Formula, Symmetry, Case, Theory, Remark, Result
pristine Ru(0001), -, "band of the in-plane vibration of H bonded to three Ru (the lower in wavenumber of 2 such; one mode per cell) at the reacting site before the step OMe* + H* → MeOH (earlier: MeOH dissociates at a bond to H), 1.0 nm² per periodic cell", r²SCAN+rVV10, such values missed their lab check in r2SCAN+rVV10, harmonic wavenumber 767 cm-1; harmonic wavenumber with D in place of H 543 cm-1
CH2CNCH(ads) → CH2CNC(ads) + H(ads) on the Ir(111) surface, -, -, optB88-vdW//rev-vdW-DF2, the same calculation in rev-vdW-DF2 missed its lab check, activation barrier from the adsorbed reactant 0.81 eV
free pair of neutral titanium and gallium atoms, -, "lowest electronic state found, classical scattering, repulsive part of the potential, vs. center-of-mass energy", scalar-relativistic ωB97M-V, not checked against measurements, momentum-transfer cross section (at 100 eV) 3.63 Å²; momentum-transfer cross section (at 300 eV) 2.14 Å²; momentum-transfer cross section (at 1000 eV) 1.08 Å²; momentum-transfer cross section (at 3000 eV) 0.555 Å²
monoclinic HfO2, P21/c, "In on Hf's site next to a vacancy of O, charge -2, spin 1/2, on the O site with 3 Hf at a mean 2.08 Å, about C1 symmetry, nucleus: Hf with 7 O at 2.05 to 2.23 Å, 3.42 Å from the atom with the most spin", HSE06, "hardly checked against measurements for such a metal; the orbital term is left out, and may be large; the isotropic part lacks core polarization", isotropic ¹⁷⁷Hf hyperfine coupling a 21.9 MHz; axial ¹⁷⁷Hf hyperfine coupling b (A∥ = a + 2b) -0.66 MHz
"ABC-type thermal ALD of Ni2Si (A = Ni(CH2CHCH2)2, B = SiH4, C = H2) on the Ni-terminated δ-Ni2Si(100) surface in the b < a < c cell setting", -, "doses: 10 Pa for 2 s then 100 Pa for 10 s then 100 Pa for 10 s, with 5 s purges", a mean-field microkinetic model on rev-vdW-DF2 (worse than guessing on published processes), "this model missed its lab check; growth from the precursor alone may be false; the precursor already loosens a ligand as it lands; the model has no sink for the precursor's carbon, so any that stays limits growth; saturation is unsure, as dense layers rebuild the surface; self-limited growth, off the film's composition", net Ni growth per cycle (100 °C) 4.2 atoms/nm²; net Si growth per cycle (100 °C) 8.5 atoms/nm²
wurtzite gallium mononitride, -, "substitutional boron impurity at the gallium site, most favourable atomic arrangement for each defect charge", DD-r²SCAN, not checked against measurements, "relaxation volume (charge +1, Fermi level at the valence band top) -6.2 Å³; relaxation volume (charge +1, Fermi level at the conduction band bottom) -0.2 Å³; slope of the formation energy with tensile biaxial strain in the (001) plane (charge +1, Fermi level at the valence band top) 216 meV/%; slope of the formation energy with tensile strain under uniaxial stress along [100] (charge +1, Fermi level at the valence band top) 73 meV/%"
Sn-doped rutile TiO2 (1 Sn replacing Ti in 8 formula units), -, "(101) film coherently strained to RuO2, space group P1, axes of the ideal rutile cell, single domain at 0 K and constant strain", PBEsol, "the same calculation in r2SCAN+rVV10 missed its lab check; functionals disagree on whether it's polar; for one orientation of the dopants; seems to include a switch that may be irreversible; the cell is polar, so this may be a frozen ferroelectric's response; r2SCAN+rVV10 missed a lab check of how strain shifts anatase's soft mode; undoped rutile TiO2 comes out much too soft", "polarization induced by 1 MV/cm (normal to the film, in the softer sense) 30.34 μC/cm²; energy density stored at 1 MV/cm (normal to the film, in the softer sense) 6.08 J/cm³"
N(CH3)2(ads) → CH3NCH2(ads) + H(ads) on the Mo(111) surface, -, -, harmonic transition-state theory on rev-vdW-DF2, this method missed its lab check on barriers, "log10 of the forward rate constant in s⁻¹ (200 °C) 7.2; log10 of the forward rate constant in s⁻¹ (300 °C) 8.2; log10 of the forward rate constant in s⁻¹ (400 °C) 8.8; log10 of the backward rate constant in s⁻¹ (300 °C, per site at unit coverages) 4.6"